Calculated properties

| Crystal | Space group | Case | Theory | Result | lab value |
|---|---|---|---|---|---|
| cubic zinc sulfide | - | uniaxially strained by -2.4% along [111], zero transverse strain | HSE06 | calculated E$_{g}$ 3.49 eV | unstrained ZnS (β, F-43m): band gap 3.6 eV (0 K) |
| fluorite-type lutetium dihydride | Fm$\bar{3}$m, cubic | - | PBEsol | electron-phonon coupling constant λ 0.270; mean free path of electrons at room temperature 11.80 nm | - |